{"formula": "CsMnTe2", "sg": "I-4m2", "xc": "DFT-HSE06", "site magnetic moment (max.) [μ_B]": 4.45, "μ0M [T]": 0.30, "E(lowest non-FM order) − E(FM) [meV per magnetic atom]": 9}
{"formula": "CrCs₂Se₂", "sg": "#72", "xc": "r²SCAN+rVV10", "site magnetic moment (max.) [μ_B]": 3.35, "μ0M [T]": 0.00, "E(lowest non-FM order) − E(FM) [meV per magnetic atom]": -71.8}
{"formula": "LuCr2Al4", "sg": "I4/mmm", "xc": "DFT-r2SCAN", "site magnetic moment (max.) [μ_B]": 2.91, "μ0M [T]": 0.00, "abs((N_↑ − N_↓)/(N_↑ + N_↓)) at EF [%]": 0.0, "E(lowest non-FM order) − E(FM) [meV per magnetic atom]": -270}
{"formula": "BeCo₂Zr", "sg": "#225", "xc": "DFT-r2SCAN", "site magnetic moment (max.) [μ_B]": 1.03, "μ0M [T]": 0.00, "abs((N_↑ − N_↓)/(N_↑ + N_↓)) at EF [%]": 0.0, "E(lowest non-FM order) − E(FM) [meV per magnetic atom]": -34}
{"formula": "GdCs₅Se₄", "sg": "#115", "xc": "DFT-PBE", "site magnetic moment (max.) [μ_B]": 6.93, "μ0M [T]": 0.16, "E(lowest non-FM order) − E(FM) [meV per magnetic atom]": 0.0}
{"formula": "FeVO(PO4)", "sg": "C2/c", "xc": "r²SCAN+U", "site magnetic moment (max.) [μ_B]": 3.52, "μ0M [T]": 0.26, "E(lowest non-FM order) − E(FM) [meV per magnetic atom]": -4}
{"formula": "Nb₂Pu₃Np₂O₁₂", "sg": "#12", "xc": "DFT-r2SCAN", "site magnetic moment (max.) [μ_B]": 4.26, "μ0M [T]": 0.10, "abs((N_↑ − N_↓)/(N_↑ + N_↓)) at EF [%]": 20, "E(lowest non-FM order) − E(FM) [meV per magnetic atom]": -7}
{"formula": "Na₂FeO₅P", "sg": "#60", "xc": "DFT-r2SCAN", "site magnetic moment (max.) [μ_B]": 3.62, "μ0M [T]": 0.00, "E(lowest non-FM order) − E(FM) [meV per magnetic atom]": -202.3}